Calculated properties

| Formula | Functional | Work per unit area to rigidly separate the interface [J/m2] | Interlayer distance [angstrom] | WF of the contact [eV] | Vacuum level change (sheet-covered minus bare surface) [eV] |
|---|---|---|---|---|---|
| PtTe₂/WSSe monolayer (Se side down) junction | r2SCAN+rVV10 | 0.281 | 3.573 | 4.392 | 0.666 |